Calculated properties

When In$_4$C (P2/c) is calculated with r²SCAN, the formation energy is 0.02 eV per atom.
We ran r²SCAN on BaZn$_3$O$_4$ (P2$_1$) and found that its formation energy is -1.93 eV per atom.
When Mn$_4$AlSnGe (P4/nmm) is calculated with r²SCAN, the formation energy is -0.11 eV per atom.
When Sc$_{12}$Ti$_3$Fe$_5$Ni$_3$Be (R3m) is calculated with r²SCAN, the formation energy is -0.17 eV per atom.